DFT results

Hg$_{2}$SiSe$_{2}$S$_{2}$ (space group C2, monoclinic), reaction: uptake_O2
functional: the RPA on a reaction (on r²SCAN's orbitals)
RPA energy released on O$_{2}$ uptake: 7.36 eV per molecule

AlSiTe$_{3}$ (space group P$\bar{3}$1m, trigonal)
functional: the RPA on a reaction (on r²SCAN's orbitals, with some energies from r²SCAN+rVV10)
remark: with the correction of another form of a product
RPA energy released on O$_{2}$ uptake: 9.20 eV per molecule